{"formula": "amorphous InGaZnO4 generated with a cooling rate of 3 K/ps", "case": "O atom (bonded to 3 In; 3.00 Å from the defect) at interstitial H (charge +1; as a hydroxyl; nearest metals Zn at 2.4 Å, Zn at 2.5 Å, In at 2.6 Å, Ga at 2.9 Å and In at 3.0 Å)", "xc": "HSE06 on r²SCAN geometries", "remark": "such values missed their lab check; a learned potential made the glass; includes a lasting rearrangement of the glass; the sign means little, as η is near 1", "nuclear quadrupole coupling constant C_Q of ¹⁷O [MHz]": 3.53}